Calculated properties

thermal ALD of Ru on Ru(10-15) using Ru(p-cymene)(CHD) and CH3OH, doses: 10 Pa for 2 s then 100 Pa for 10 s, with 5 s purges, chd: 1,3-cyclohexadiene, cymene: p-cymene | a mean-field microkinetic model on optB88-vdW//rev-vdW-DF2 (worse than guessing on published processes) (remark: this model missed its lab check; every site acts as a step edge in the model; the precursor already loosens a ligand as it lands; the model has no sink for the precursor's carbon, so any that stays limits growth; unlimited, CVD-like growth from an endless supply of gas, with solid C favoured; not yet steady) | net Ru growth per cycle at 200 °C: 43 atoms/nm²